DFT results

According to r²SCAN+rVV10 shifted to the HSE06 gap, NaLi₂TlBr₆ [R3, no. 146] has a refractive index for 589 nm light polarised normal to the c axis of 2.19 and a refractive index along the c axis at 589 nm of 2.17.
At the r²SCAN+rVV10 shifted to the HSE06 gap level, YbAtF [P4/nmm, no. 129] shows a refractive index for 589 nm light polarised normal to the c axis of 2.18 and a refractive index along the c axis at 589 nm of 2.05.
According to r²SCAN shifted to the HSE06 gap, LaBiO₂S [P2₁/m, no. 11] has a nb(589 nm) of 2.46, a 589 nm index of refraction with vibration direction approximately normal to (100) of 2.50 and a RI at 589 nm (3° from the c axis) of 2.58.
According to r²SCAN+rVV10 shifted to the HSE06 gap, C10H10AgN3O5 [P-1] has an index of refraction at 58° to the a-axis for a wavelength of 589 nm of 1.64, a RI at 589 nm (32° from the c axis) of 1.88 and a refractive index at 589 nm in a direction 26° from the b axis of 1.95.
According to r²SCAN+rVV10 shifted to the HSE06 gap, Rb₄InAsCl₁₂ [P4/mmm, no. 123] has a refractive index for 589 nm light polarised normal to the c axis of 2.04 and a refractive index along the c axis at 589 nm of 2.31.
According to r²SCAN+U shifted to the HSE06 gap, MgFeV(P2O7)2 [P1] has a refractive index at 589 nm in a direction 50° from the b axis of 1.69, a RI at 589 nm (44° from the c axis) of 1.76 and an index of refraction at 42° to the a-axis for a wavelength of 589 nm of 1.78.
At the r²SCAN shifted to the HSE06 gap level, KBe2H5 [C2] shows a refractive index at 589 nm nearly normal to the ab plane of 1.64, a nb(589 nm) of 1.66 and an index of refraction at 6° to the a-axis for a wavelength of 589 nm of 1.68.
According to r²SCAN shifted to the HSE06 gap, LiSr2TcO6 [P21/c] has an index of refraction at 4° to the a-axis for a wavelength of 589 nm of 2.79, a refractive index at 589 nm nearly normal to the ab plane of 2.80 and a nb(589 nm) of 2.81.